We ran LDA on Li3Nb3Fe2OsSn3 in Imm2 (remark: doubtful: it includes the strain energy of another functional's geometry) and found that its mixing enthalpy with respect to F-43m LiNbFeSn and F-43m LiNbOsSn is 6.053 meV per atom.

When Li3Nb3FeOs2Sn3 in Imm2 is calculated with mBEEF, the mixing enthalpy with respect to F-43m LiNbFeSn and F-43m LiNbOsSn is 5.237 meV per atom.